First-principles data

We ran r2SCAN on delafossite silver indium oxide and found that its mean phonon frequency (Ag) is 105 cm-1, its mean phonon frequency (In) is 174 cm-1 and its mean phonon frequency (O) is 435 cm-1. We ran r2SCAN on SrZnO2 (Pnma) and found that its Frohlich mass (hole) is 4.1 m_e and its Frohlich mass (electron) is 0.34 m_e. We ran r2SCAN on MgCa2PN (P4/mmm) and found that its energy above hull is 62 meV/atom, its cohesive energy is 3.92 eV/atom and its density is 2.67 g/cm³. We ran HSE06+SOC on holes in AsSeS (C2/m) and found that its Seebeck coefficient at 600 K (doping 1e+18 per cm³) is 679 μV/K, its Seebeck coefficient at 600 K (doping 1e+19 per cm³) is 509 μV/K, its Seebeck coefficient at 600 K (doping 1e+20 per cm³) is 314 μV/K and its Seebeck coefficient at 600 K (doping 1e+21 per cm³) is 137 μV/K. When PdNi2F8 (C2/m) (300 K) is calculated with r2SCAN+U, the cubic forces at classical thermal displacements percent of harmonic is 17, the four phonon percent of heat carrying phonons scattering is 16 and the tunnelling percent of conductivity is 6. We ran r2SCAN+SOC on electron carriers in Sn2Mg2CaSr (P3m1) (remark: The undoped crystal's own electrons and holes change the coefficient by 10 μV/K or more up to 10²⁰ per cm³ at 300 K, up to 10²⁰ at 600 K and up to 10²⁰ at 900 K, and the second set's often at heavier doping and lower temperature too. Those values hang on the overlap, and on giving electrons and holes the same relaxation time. r2SCAN can close a real gap. HSE06 gives these bands no gap) and found that its highest power factor over relaxation time (300 K) is 5.0 ×10¹⁰ W/(m K² s), its highest power factor over relaxation time (600 K) is 18 ×10¹⁰ W/(m K² s) and its highest power factor over relaxation time (900 K) is 35 ×10¹⁰ W/(m K² s). We ran r2SCAN on PdSrBaO3 (Imm2) and found that its static dielectric constant is 16.8. When PtCa3O6 (R-3) is calculated with r2SCAN, the mean on site force constant (Ca) is 129 N/m, the mean on site force constant (Pt) is 733 N/m and the mean on site force constant (O) is 169 N/m. We ran PBEsol on CoFe2 (Cmmm) and found that its current weighted mean free path at 300 K is 48 nm and its currents spin polarisation towards the majority is 88 %. We ran r2SCAN+rVV10 on wurtzite indium arsenide (P6_3mc) and found that its mean on site force constant (In) is 130 N/m and its mean on site force constant (As) is 151 N/m. When cadmium chromium selenide spinel is calculated with r2SCAN, the rms displacement along one axis at 298 K (Cd) is 0.103 Å, the rms displacement along one axis at 298 K (Cr) is 0.085 Å and the rms displacement along one axis at 298 K (Se) is 0.089 Å. We ran r2SCAN+SOC on holes in LiHoS2 (R-3m) and found that its highest power factor over relaxation time (300 K) is 9.3 ×10¹⁰ W/(m K² s), its highest power factor over relaxation time (600 K) is 27 ×10¹⁰ W/(m K² s) and its highest power factor over relaxation time (900 K) is 53 ×10¹⁰ W/(m K² s). When BiGa4As3 (Amm2) (600 K) is calculated with r2SCAN+rVV10 (remark: metallic, and in good metals electrons carry most of the heat; the lattice part leaves out scattering by electrons, so may be too high), the lattice thermal conductivity (a) is 7.2 W/(m K), the lattice thermal conductivity (b) is 5.5 W/(m K) and the lattice thermal conductivity (c) is 5.5 W/(m K). When holes in the valence band of LaTeCl (P4/nmm) is calculated with r2SCAN+SOC (remark: The undoped crystal's own electrons and holes change the coefficient by 10 μV/K or more up to 10¹⁹ per cm³ at 900 K, and the second set's often at heavier doping and lower temperature too. Those values hang on the gap, and on giving electrons and holes the same relaxation time. r2SCAN usually makes a gap too narrow. HSE06 gives these bands a gap of 0.89 eV), the Seebeck coefficient at 300 K (doping 1e+18 per cm³) is 480 μV/K, the Seebeck coefficient at 300 K (doping 1e+19 per cm³) is 288 μV/K, the Seebeck coefficient at 300 K (doping 1e+20 per cm³) is 129 μV/K and the Seebeck coefficient at 300 K (doping 1e+21 per cm³) is 31 μV/K. When In2MgTe2Se2 (C2) is calculated with r2SCAN+SOC, the undoped Seebeck coefficient with scattering by density of states (900 K) is -782 μV/K. When lithium nickel fluorosulfate (P-1) is calculated with r2SCAN+U and HSE06, the static dielectric constant is 6.6. We ran HSE06+SOC on electron carriers in ScCuCaSeS2 (Cmcm) and found that its Seebeck coefficient at 900 K (doping 1e+18 per cm³) is -641 μV/K, its Seebeck coefficient at 900 K (doping 1e+19 per cm³) is -443 μV/K, its Seebeck coefficient at 900 K (doping 1e+20 per cm³) is -252 μV/K and its Seebeck coefficient at 900 K (doping 1e+21 per cm³) is -98 μV/K. We ran r2SCAN on Bi12GeO20 (I23) (remark: without LO-TO splitting) and found that its highest zone-center phonon is 709 cm-1. We ran r2SCAN on Fe2AlB2 (Cmmm) and found that its rms displacement along one axis at 298 K (Fe) is 0.053 Å, its rms displacement along one axis at 298 K (Al) is 0.064 Å and its rms displacement along one axis at 298 K (B) is 0.062 Å. When silver phosphate (Pmn2_1) is calculated with r2SCAN+SOC (remark: The undoped crystal's own electrons and holes change the coefficient by 10 μV/K or more up to 10¹⁹ per cm³ at 600 K and up to 10²⁰ at 900 K, and the second set's often at heavier doping and lower temperature too. Those values, of which some even have their sign reversed, hang on the gap, and on giving electrons and holes the same relaxation time. r2SCAN usually makes a gap too narrow. HSE06 gives these bands a gap of 1.85 eV), the undoped carriers of each sign (600 K) is 3e+17 per cm³ and the undoped carriers of each sign (900 K) is 4.6e+18 per cm³. We ran r2SCAN+SOC on holes in the valence band of zirconium diiodide (Pmn2_1) (remark: The undoped crystal's own electrons and holes change the coefficient by 10 μV/K or more up to 10¹⁸ per cm³ at 300 K, up to 10²⁰ at 600 K and up to 10²⁰ at 900 K, and the second set's often at heavier doping and lower temperature too. Those values, of which some even have their sign reversed, hang on the gap, and on giving electrons and holes the same relaxation time. r2SCAN usually makes a gap too narrow. HSE06 gives these bands a gap of 0.65 eV) and found that its Seebeck coefficient at 300 K (doping 1e+18 per cm³) is 430 μV/K, its Seebeck coefficient at 300 K (doping 1e+19 per cm³) is 328 μV/K, its Seebeck coefficient at 300 K (doping 1e+20 per cm³) is 152 μV/K and its Seebeck coefficient at 300 K (doping 1e+21 per cm³) is 42 μV/K. When zirconium tetrafluoride (P2_1/c) (600 K) is calculated with r2SCAN, the median free path (heat carriers) is 7.9 nm, the median speed (heat carriers) is 3.4 km/s and the median lifetime (heat carriers) is 2.2 ps. When AsOF (P2_1) is calculated with r2SCAN and r2SCAN+rVV10 (remark: signs depend on the cell's orientation), the Pockels coefficient (r32) is -0.24 pm/V and the Pockels coefficient (r61) is -0.23 pm/V. When holes in the valence band of Nb2Sr3O8 (R-3m) is calculated with r2SCAN+SOC, the Seebeck coefficient at 300 K (doping 1e+18 per cm³) is 766 μV/K, the Seebeck coefficient at 300 K (doping 1e+19 per cm³) is 568 μV/K, the Seebeck coefficient at 300 K (doping 1e+20 per cm³) is 370 μV/K and the Seebeck coefficient at 300 K (doping 1e+21 per cm³) is 177 μV/K.